Calculated properties

DFT (r2SCAN) run on LiFe2Pd3Al6 [P-3m1, No. 164] finished: decomposition energy ΔEd (compound minus competing phases) = 36 meV per atom, electronic density of states at the Fermi level N(EF) = 0.45 per eV per atom
DFT (r2SCAN) run on Mn4Ir3Ga [Pmmm, No. 47] (remark: with spin-orbit coupling) finished: decomposition energy ΔEd (compound minus competing phases) = 61 meV per atom
DFT (r2SCAN) run on W3Be4B4 [Immm, No. 71] finished: decomposition energy ΔEd (compound minus competing phases) = 203 meV per atom, cohesive energy Ec = 5.90 eV/atom, electronic density of states at the Fermi level N(EF) = 0.27 per eV per atom
DFT (r2SCAN) run on InWO [P-3] finished: decomposition energy ΔEd (compound minus competing phases) = 78 meV per atom, cohesive energy Ec = 5.38 eV/atom, electronic density of states at the Fermi level N(EF) = 0.31 per eV per atom
DFT (r2SCAN) run on TiVRuAl [F-43m, No. 216] finished: decomposition energy ΔEd (compound minus competing phases) = 46 meV per atom, electronic density of states at the Fermi level N(EF) = 0.77 per eV per atom
r²SCAN+rVV10 run on AgCu2Se2 [Pmma, No. 51] finished: decomposition energy ΔEd (compound minus competing phases) = 39 meV per atom, cohesive energy Ec = 3.48 eV/atom, electronic density of states at the Fermi level N(EF) = 0.45 per eV per atom
r²SCAN+rVV10 run on C21N [P-1, No. 2] finished: decomposition energy ΔEd (compound minus competing phases) = 42 meV per atom, electronic density of states at the Fermi level N(EF) = 0.01 per eV per atom
hybrid DFT (HSE06) run on NaBiTiReO6 [R3, No. 146] (remark: with spin-orbit coupling) finished: decomposition energy ΔEd (compound minus competing phases) = 168 meV per atom
DFT (r2SCAN) run on BaGa2TiO6 [R3m, No. 160] finished: decomposition energy ΔEd (compound minus competing phases) = 23 meV per atom
DFT (r2SCAN) run on YGe3N5 [P212121, No. 19] finished: decomposition energy ΔEd (compound minus competing phases) = 38 meV per atom
r²SCAN+rVV10 run on LaSbS [P21/m, No. 11] finished: decomposition energy ΔEd (compound minus competing phases) = -95 meV per atom, electronic density of states at the Fermi level N(EF) = 0.04 per eV per atom
r²SCAN+U+rVV10 run on CuZn9O10 [P1, No. 1] finished: decomposition energy ΔEd (compound minus competing phases) = 36 meV per atom